Calculated properties

Calculations on a neutral vacancy on the calcium sublattice (6-fold site) in GaCa₄LiAs₄ (Cm) (30-atom cell, μ_i = μ_i(pure element)) with PET-OMat-S (machine-learned potential) yield a defect formation energy of 4.17 eV.
With DFT (PBEsol), we obtain for InZn₇S₈ (Cm) (closely spaced impurity pair) a calculated widest gap near the Fermi level of 0.882 eV and a calculated gap between filled and empty levels of 0.190 eV.
With DFT (PBEsol), we obtain for a slab cut parallel to the (010) plane of Si₂N₂O (thickness of about 8 Å, with substitution of the outermost N by As) a mean distance to the nearest neighbour of 1.720 Å, a height between the outermost atoms of 8.695 Å and a distance from a replaced site to the nearest atom of the rest of the film of 2.191 Å.
Calculations on the (100) face of ordered Si₀.₅Ge₀.₅O₂ (P2₁) (13.2 Å thick) with hybrid DFT (HSE06) yield an electron affinity of 5.11 eV.